First-principles data

compound & symmetry & case & theory & remark & result \\
\hline
(0001)-oriented Al2Li3 surface & #166 & film 14.0 angstroms in thickness & PET-OMAD-S (machine-learned potential) & - & surface energy σ 1.85 J/m² \\
(0 1 0)-oriented BiSbSeTe2 surface & #8 & film 4.3 angstroms in thickness & TPSS & - & theoretical direct band gap 1.307 eV \\
CoNiB2 & Pmc21 & (010) surface, 7.8 Å film & PBE & - & average DOS within approximately ±0.2 eV of the Fermi level 0.593 states/eV per atom \\
SnGe & F-43m & (110) surface, 6.6 Å film, hydrogen-capped & r2SCAN+rVV10 & - & IP 4.82 eV \\
MnZrBa2O6 & #123 & - & PBE & not the ground state & atomic volume 13.6 Å³/atom \\
LiBi & P4/mmm & (110) surface, 9.4 Å film & optB86b-vdW & doubtful & average DOS within approximately ±0.2 eV of the Fermi level 0.473 states/eV per atom \\
orthorhombic NiGe & #62 & - & LDA & - & average DOS within approximately ±0.2 eV of the Fermi level 0.264 states/eV per atom \\
LiPdGa2 & Fm-3m & Au substituting for Pd, 1 in 8 & r²SCAN & doubtful: it includes the strain energy of another functional's geometry & substitution energy 0.81 eV \\
AgAl & P-6m2 & (11-20) surface, 7.3 Å film & EAM (force field) & - & surface energy σ 1.12 J/m² \\
ordered ThSi0.5Ge0.5O4 & #119 & - & MACE-MPA-0 (machine-learned potential) & - & Hill shear modulus 57.95 GPa; Hill Young's modulus EH 154.3 GPa; maximum zone-centre phonon frequency ω_max of the modelled cell 836.8 cm-1; energy relative to the composition-weighted average of ThGeO4 and ThSiO4 in their I41/amd forms 1.386 meV atom⁻¹; VRH Poisson's ratio 0.331; vL (polycrystal) 5.837 km/s \\
(11-20)-oriented ZnSiN2 surface & #156 & film 7.7 angstroms in thickness & PBE & - & average nearest-neighbor distance ⟨dNN⟩ 1.775 Å; slab thickness between the outermost nuclei 6.744 Å; shortest interatomic distance 1.642 Å \\
ordered KSnAs0.5Sb0.5 & #156 & - & PBE & - & atomic volume 35.3 Å³/atom \\